| compound | space group | system | functional | remark | result | experiment |
|---|---|---|---|---|---|---|
| TiSi | - | slab model of the (001) surface, ca. 10 Å thick | DFT (LDA) | - | E<sub>vac</sub> − E<sub>F</sub> 4.30 eV | - |
| ordered Ge<sub>0.25</sub>Si<sub>0.75</sub> | R3m | neutral Vac<sub>Ge</sub> center, in-plane biaxial strain of +1.5%, (0001) orientation (pseudocubic {111}), 28-atom simulation cell | DFT-PBEsol | - | largest atomic spin magnetic moment 0.000 Bohr magnetons | - |
| C1b MnCoSb | - | - | MACE-MPA-0 (machine-learned potential) | - | mean atomic volume 16.8 Å³ per atom | - |
| CoPtSi<sub>2</sub> | Pmn2<sub>1</sub> | Ga<sub>Pt</sub> center, site fraction 1/8 | DFT-PBEsol | - | ΔE<sub>sub</sub> 2.48 eV | - |
| 3C-GaP | - | - | HSE06@PBE | - | calculated energy band gap 2.33 eV | band gap 2.26 eV (approximate) |
| Zn<sub>2</sub>Sn<sub>3</sub>O<sub>8</sub> | P6<sub>3</sub>mc | neutral Vac<sub>Zn</sub> center (4-fold site), 26 atoms per supercell, pure elements as reference | DFT-PBEsol | - | formation energy 5.64 eV | - |
| hexagonal VSi<sub>2</sub>(0001) slab | - | t<sub>film</sub> = 4.2 Å | PET-OMat-S (machine-learned potential) | - | E<sub>surf</sub> 1.96 J/m² | - |
| LaGeSn | I-4m2 | - | DFT-r2SCAN | - | density of states within about 0.2 eV of the Fermi energy 0.388 states/eV per atom | - |
| R8 Si(11-20) slab | - | film thickness: 11.8 Å, termination: H | AM05 | - | VBM depth below vacuum 4.43 eV | - |
| 4H-Ag | P6<sub>3</sub>/mmc | neutral Ag<sub>i</sub> center, calculated in a cell of 36 atoms | DFT-PBEsol | - | maximum displacement of a host atom from its unrelaxed position 1.160 angstrom | - |
| NaI(110) slab | Fm-3m | t<sub>film</sub> = 11.3 Å | HSEsol | - | VBM depth below vacuum 6.29 eV | NaI (Fm-3m): ionisation energy 7.3 eV (photoemission threshold) |
| Pt<sub>3</sub>NiSi<sub>4</sub> | P2<sub>1</sub>/m | - | DFT-r2SCAN | - | mean atomic volume 14.3 Å³ per atom | - |
| HgAs2O6 | P-31m | (11-20) surface, 5.0 Å film | DFT-PBEsol | - | calculated energy band gap 2.49 eV | - |
| β-Mn<sub>2</sub>V<sub>2</sub>O<sub>7</sub>(010) slab | C2/m | t<sub>film</sub> = 12.8 Å | DFT (LDA) | - | largest atomic spin magnetic moment 3.530 Bohr magnetons | - |
| Al<sub>2</sub>NAs | P3m1 | - | DFT-PBE | - | density of states within about 0.4 eV of the Fermi energy 0.108 states/eV per atom | - |
| ZnTiO<sub>3</sub>(010) slab | Pna2<sub>1</sub> | t<sub>film</sub> = 10.2 Å | PBE+U | doubtful: it includes the strain energy of another functional's geometry | E<sub>surf</sub> 1.18 J/m² | - |